Crystal  Space group  System  Method  Remark  Surface energy per unit area [J/m^2]
Ba2TiO3(O2)  P212121  (100) surface  r2SCAN meta-GGA  -  0.71
CaIn2Se4(0 1 1) slab  Cccm  -  r2SCAN+rVV10  -  0.30
Zn12As7Te2(1 1 2) slab  C2/m  -  r2SCAN meta-GGA  -  0.41
Mo5Ga  P-3m1  (01-12) surface  r2SCAN meta-GGA  -  2.60
Zn31SnTe32(1 1 0) slab  P-43m  -  r2SCAN+rVV10  -  0.38
caesium tellurate(1 0 1) slab  Pnma  -  r2SCAN+rVV10  -  0.31
CuGe2N3(1 1 0) slab  Cmc2_1  -  r2SCAN meta-GGA  -  1.33
YCuOTe(1 0 3) slab  P4/nmm  -  r2SCAN meta-GGA  perhaps lowered by a distortion  0.61
Sc2ZrMoN4  Pmmn  (012) surface  r2SCAN meta-GGA  -  2.43
Sc3HfP4(2 0 1) slab  Cmmm  -  r2SCAN meta-GGA  -  0.84
CsHg2AuSi2Te6(0 1 1) slab  P2/c  -  r2SCAN+rVV10  -  0.16
Y5Hf3N8(1 0 0) slab  P4/mmm  -  r2SCAN meta-GGA  -  1.21
PtW2N3  P-6m2  (10-10) surface  r2SCAN meta-GGA  -  2.55
Li2Ba2AgAsTe2(0001) slab  P6_3/mmc  -  r2SCAN+rVV10  -  0.35
Zr24GeO47  P1  (010) surface  r2SCAN meta-GGA  may be polar  1.42
C16 Zr2Ni  I4/mcm  (310) surface, no spin  r2SCAN meta-GGA  -  1.90
BiRuS(0 1 0) slab  P2_1/c  -  r2SCAN meta-GGA  -  0.92
Y5GaS4(0 0 1) slab  I4/m  -  r2SCAN meta-GGA  -  0.75
Ir2Si(3 3 1) slab  Fm-3m  -  r2SCAN meta-GGA  -  2.33
TaFeCo(0 1 3) slab  Imma  -  r2SCAN meta-GGA  -  2.84
Ca3Sn2Se2S3(1 1 2) slab  I4/mmm  -  r2SCAN+rVV10  -  0.53
Os4TlSb12  Im-3  (310) surface  r2SCAN meta-GGA  -  0.87
NdBN3H3(10-12) slab  P6_3/m  -  r2SCAN meta-GGA  -  0.79
copper metagermanate(0 0 1) slab  Pmmn  -  r2SCAN+U+rVV10  -  0.24